Crystal & Symmetry & Theory & Remark & Result \\
\hline
KSrInTe3 & Cmcm & r2SCAN+rVV10 & - & principal component of the electric field gradient at the potassium site 0.79 ×10²¹ V/m²; quadrupole asymmetry parameter for potassium 0.44; magnitude of C$_{Q}$(K) 1.15 MHz; position of the highest-frequency peak in the potassium NQR spectrum 0.594 MHz; principal component of the electric field gradient at the strontium site 3.31 ×10²¹ V/m²; quadrupole asymmetry parameter for strontium 0.32 \\
Ba$_{2}$Ni$_{3}$CuSi$_{2}$ & P3m1 & r2SCAN meta-GGA & - & number of 3p electrons per silicon atom in filled states 3.6; Si 3p-band center vs. E$_{F}$ (occupied states) -3.23 eV \\
ZnScMo$_{3}$O$_{8}$ & Cc & r2SCAN+U & - & elastic constant C$_{11}$ 219 GPa; elastic constant C$_{12}$ 114 GPa; elastic constant C$_{13}$ 118 GPa; elastic constant C$_{22}$ 221 GPa; elastic constant C$_{23}$ 118 GPa; elastic constant C$_{33}$ 199 GPa \\
Sc$_{2}$Ir$_{3}$Zn & P$\bar{3}$m1 & r2SCAN meta-GGA & - & elastic constant C$_{11}$ 307 GPa; elastic constant C$_{12}$ 137 GPa; elastic constant C$_{13}$ 127 GPa; elastic constant C$_{33}$ 314 GPa; elastic constant C$_{44}$ 70.0 GPa; elastic constant C$_{14}$ -15.9 GPa \\
Rb$_{2}$PbNp$_{2}$Se$_{6}$ & C2/m & r2SCAN+rVV10 & - & ΔE$_{f}$ -1.5 eV per atom \\
PuAgSn & P63/mmc & r2SCAN meta-GGA & - & optical absorption per unit volume of a small spherical particle in water between 400 and 700 nm 17 μm²/μm³; optical absorption per unit volume of a small spherical particle in water between 700 and 1350 nm 5.4 μm²/μm³ \\
lithium hafnium chloride & P$\bar{3}$1c & r2SCAN+rVV10 & - & number of 5d electrons per hafnium atom in filled states 2.4; number of 3p electrons per chlorine atom in filled states 5.5; normalized first moment of the occupied Cl 3p projected density of states about the VBM -1.46 eV \\
YNb$_{2}$Si$_{2}$ & I4/mmm & r2SCAN meta-GGA & - & Fermi-level DOS projected onto Y 4d orbitals (per eV per Y atom) 0.50; Fermi-level DOS projected onto Nb 4d orbitals (per eV per Nb atom) 0.45; Fermi-level DOS projected onto Si 3p orbitals (per eV per Si atom) 0.069 \\
BaAgAl & P2$_{1}$/c & r2SCAN meta-GGA & - & unscreened plasma energy of the conduction electrons 2.29 eV; lowest of the three principal unscreened plasma energies 2.04 eV; position of the lowest plasmon resonance 8.82 eV; plasmonic FOM (−Re ε/Im ε) at 633 nm 0.29; α$_{s}$ (opaque sample) 42 %; T$_{vis}$ of a 10 nm film 35 % \\
AgBiPtS$_{3}$ & P2$_{1}$2$_{1}$2$_{1}$ & r2SCAN meta-GGA & - & elastic constant C$_{11}$ 40.8 GPa; elastic constant C$_{12}$ 30.9 GPa; elastic constant C$_{13}$ 41.7 GPa; elastic constant C$_{22}$ 86.0 GPa; elastic constant C$_{23}$ 38.7 GPa; elastic constant C$_{33}$ 78.2 GPa \\
LuBiO$_{3}$ & R$\bar{3}$ & r2SCAN meta-GGA & - & convex hull distance ΔE$_{hull}$ 69 meV atom⁻¹; cohesive energy 5.53 eV per atom; D$_{calc}$ 9.64 g cm⁻³; SOC-corrected formation energy -2.407 eV per atom \\
RhGe13Si17P & P1 & r2SCAN meta-GGA & - & ΔE$_{f}$ 0.0 eV per atom \\
CuAl$_{2}$CrTi$_{2}$S$_{8}$ & Cm & r2SCAN meta-GGA & - & average QTAIM charge of Cu 0.59 e; average QTAIM charge of Al 2.34 e; average QTAIM charge of Cr 1.40 e; average QTAIM charge of Ti 1.72 e; average QTAIM charge of S -1.26 e \\
KNa$_{3}$Au$_{2}$P$_{2}$ & Pm & r2SCAN meta-GGA & - & effective mass of electrons 0.22 m_e \\
LaY2Cu2Al7 & R-3m & r2SCAN meta-GGA & - & Fermi-level DOS projected onto La 5d orbitals (per eV per La atom) 0.77; Fermi-level DOS projected onto La 4f orbitals (per eV per La atom) 0.073; Fermi-level DOS projected onto Y 4d orbitals (per eV per Y atom) 0.93; Fermi-level DOS projected onto Cu 3d orbitals (per eV per Cu atom) 0.076; Fermi-level DOS projected onto Al 3p orbitals (per eV per Al atom) 0.26 \\
NiZnAs & F$\bar{4}$3m & r2SCAN meta-GGA & - & shear modulus 31.5 GPa; modulus of elasticity in tension 86.6 GPa; lateral contraction ratio ν 0.37; D$_{calc}$ 7.47 g cm⁻³; bulk modulus of elasticity 115 GPa; universal anisotropy factor A$_{U}$ 0.11 \\
SrDy$_{2}$CuO$_{5}$ & Pnma & r2SCAN+U & 4f levels left out & convex hull distance ΔE$_{hull}$ 23 meV atom⁻¹; D$_{calc}$ 7.76 g cm⁻³; total mag. moment w/o 4f contribution 0.00 μB per formula unit \\
Ca2Mn2O5 & Pbam & r2SCAN+U & - & average QTAIM atomic volume of Ca 11.4 Å3; average QTAIM atomic volume of Mn 8.7 Å3; average QTAIM atomic volume of O 12.6 Å3 \\
NiAgAu$_{2}$ & P4/mmm & r2SCAN meta-GGA & - & atomic volume 16 Å³ per atom \\
Hf2Ti3TaN6 & C2/m & r2SCAN meta-GGA & - & shear modulus 168 GPa; modulus of elasticity in tension 421 GPa; lateral contraction ratio ν 0.25; D$_{calc}$ 10.2 g cm⁻³; bulk modulus of elasticity 285 GPa; universal anisotropy factor A$_{U}$ 0.28 \\
BaHI3O9 & P21/c & r2SCAN meta-GGA & - & number of 5p electrons per barium atom in filled states 5.9; normalized first moment of the occupied Ba 5p projected density of states about the VBM -9.92 eV; number of 1s electrons per hydrogen atom in filled states 0.3; normalized first moment of the occupied H 1s projected density of states about the VBM -6.60 eV; number of 5p electrons per iodine atom in filled states 2.3; normalized first moment of the occupied I 5p projected density of states about the VBM -4.86 eV \\
ordered ScAs$_{0.25}$P$_{0.75}$ & Cmmm & r2SCAN meta-GGA & - & elastic constant C$_{11}$ 185 GPa; elastic constant C$_{12}$ 38.8 GPa; elastic constant C$_{13}$ 74.7 GPa; elastic constant C$_{22}$ 222 GPa; elastic constant C$_{23}$ 38.9 GPa; elastic constant C$_{33}$ 184 GPa \\
(Cl$_{3}$)(AsF$_{6}$) & P2$_{1}$/c & r2SCAN+rVV10 & - & ΔE$_{f}$ -1.6 eV per atom \\
nickel niobate & P$\bar{1}$ & r2SCAN+U & - & magnetic moment 0.2 μ_B/atom \\